Simulation summary

Cd2 Hg1 Te4 Zn1 [Pm]
functional: PBEsol
formation energy per atom: -0.31 eV/atom

chalcopyrite CuBSe2 [I-42d]
functional: SevenNet-0 (machine-learned potential)
formation energy per atom: -0.14 eV/atom

Al2 Mg3 Se6 [R3]
functional: optB86b-vdW
remark: doubtful: it includes the strain energy of another functional's geometry
formation energy per atom: -1.06 eV/atom

N3 Nb2 Ti2 [C2/m]
functional: WC
remark: doubtful: it includes the strain energy of another functional's geometry
formation energy per atom: -1.48 eV/atom